DFT results

With r²SCAN-D4/SMD//B3LYP-D4, we obtain for Si-O bond breaking by H₃PO₄(aq) in SiO₂ modeled as a SiF₃-OSi(OH)₂F cluster (3 further explicit waters, etchant at 1 mol/L, associative path) (remark: this method missed its lab check; in ωB97M-V/SMD it lies below a neighboring minimum, so is no barrier from that side) a TS3 free energy referenced to the free reactants (H transfer, 25 °C) of 16.1 kJ mol⁻¹.

Calculations on interstitial C paired with C on the Si site in 4H-SiC (4H polytype, charge +1, Cs symmetry, local vibrational mode: the 4th highest of 7) with DFT-r2SCAN (remark: may lie within the host's longitudinal optical band) yield a proportion of the vibrational mode's kinetic energy localised on the carbon neighbour with the greater share among the 2 at 1.48 Å from the defect's carbon of 0.26, an E_kin(atom)/E_kin(mode) for C at 1.48 Å from the defect C (smaller ratio of 2 such atoms) of 0.21, a mode kinetic energy fraction on one of the two defect C atoms of 0.15, a proportion of the vibrational mode's kinetic energy carried by the other atom of the defect's C pair of 0.14, a proportion of the vibrational mode's kinetic energy localised on the carbon neighbour with the greater share among the 2 at 1.52 Å from the defect's carbon of 0.07 and an E_kin(atom)/E_kin(mode) for C at 1.52 Å from the defect C (smaller ratio of 2 such atoms) of 0.07.

Calculations on Ge (Fd-3m) with As on 1.85% of the Ge sites (8.1×10²⁰ cm⁻³) (periodic array of neutral dopants, at the undoped r2SCAN lattice, site symmetry -43m) with DFT-r2SCAN (remark: not checked against measurements) yield an average bond length around As of 2.504 Å, an off-centre displacement of arsenic of 0.00 Å and a mean bond distance between the atom to be replaced and its first neighbours in the perfect host crystal of 2.458 Å.

With r²SCAN+rVV10, we obtain for polar o-Hf₀.₅Zr₀.₅O₂ with 6.25% of the cations replaced by Ce ((111) film at -3% biaxial strain, one quasi-random Hf15Zr15Ce2O64 cell, uniform polarization reversal with the polar and spacer layers swapping roles) a V/N_cation at the transition state of 33.54 Å^3 and a calculated band gap E_g (at the transition state) of 2.6 eV.

Calculations on cleavage of free SiFBr⁺ into SiBr and F with the charge retained on the F fragment with ωB97M-V//ωB97X-D3(BJ) (remark: not checked against measurements) yield a ΔE_diss(0 K) of 13.88 eV.

With r²SCAN+rVV10, we obtain for a C atom (bonded to H and 2 C; C-C 1.38 to 1.48 Å) of intact adsorbed MgCp2 on p(2×2)-O/Ir(111) (0.25 ML, fcc hollow) (coverage 0.98 per nm²) (remark: partly dissociated, with a bond stretched by over 18%) a C–H bond length of 1.08 Å and a height relative to the topmost heavy atom of the surface before adsorption of 1.8 Å.

Calculations on gaseous Al(MeCp)Me2 (name: dimethyl(methylcyclopentadienyl)aluminium) with ωB97X-D3(BJ) yield a minimum Al–C distance between central atom and ligand of 1.973 Å, a longest Al–C distance from the central atom to a ligand of 2.354 Å, a C-Al-C bond angle of 110 deg, a smallest C-Al-MeCp angle of 122 degrees and a largest C-Al-MeCp angle of 128 degrees.

Calculations on a S-for-O substitution in Cu₂O (Pn-3m, cubic) with DD-RSH-CAM yield a minimum S–Cu interatomic distance in charge state 0 of 2.11 Å and a magnitude of the S displacement from its lattice site for defect charge 0 of 0.02 Å.

Calculations on interstitial O atom in the vicinity of the a-HfO₂/a-InGaZn₄O₇ interface (1.9 Å into the amorphous HfO2 from interface 1, bonded to 2 Hf + 1 O at charge +2, bonded to 4 Hf at charge -2) with DFT-HSE06 (remark: one site in one model) yield a spin-only total magnetic moment of the supercell, charge state +1 of 1 μ_B, an O–O bond length, the shortest bond of the O atom, in charge state +1 of 1.31 Å, a partial charge of the oxygen atom from intrinsic atomic orbitals, charge state +1 of -0.22 e and a largest Hirshfeld-projected spin on any one atom, an O atom, charge state +1 of 0.49 μ_B.

With DFT-HSE06, we obtain for Co on Ga's site in InGaZnO4 (P2/m) (with its cations ordered, net spin 3 μB at charge +1 and 4 μB at charge 0) (remark: the spin is unsure; such energies were too low in their lab check) a vertical transition energy for radiative electron capture, initial charge state +1 of 1.56 eV and a vertical photoionization energy for hole emission from charge state +1 of 1.46 eV.

With DFT-HSE06, we obtain for the Mo interstitial in monoclinic HfO₂ (P2₁/c, monoclinic) (net spin 1 μB at charge +3 and 2 μB at charge +2, in a metastable form at charge +3) (remark: such values missed their lab check) a reorganisation energy λ for q = +3, starting at the q = +2 equilibrium geometry of 0.96 eV, a HR factor, q = +3, starting at the q = +2 geometry of 21, an effective mode energy in charge state +3, one-dimensional +3/+2 configuration coordinate of 39 meV, a reorganisation energy λ for q = +2, starting at the q = +3 equilibrium geometry of 0.96 eV, a HR factor, q = +2, starting at the q = +3 geometry of 22 and an effective mode energy in charge state +2, one-dimensional +3/+2 configuration coordinate of 37 meV.

Calculations on the H interstitial paired with the H interstitial in zircon-type HfSiO₄ (in its lowest form at each charge) with DD-r²SCAN (remark: the pair may not be bound; not checked against measurements) yield an ε(+2/0) − E_v of 4.58 eV, a pressure derivative of the (+2/0) level position above the valence-band maximum of -3 meV/GPa and a shift per unit pressure of the (+2/0) trap depth measured from the conduction band edge, E_C − E_T of 27 meV/GPa.